Within revTPSS, beta-Cr<sub>2</sub>N is found to have a near-Fermi-level density of states (DOS, window half-width ≈ 0.2 eV) of 1.046 states/eV per atom.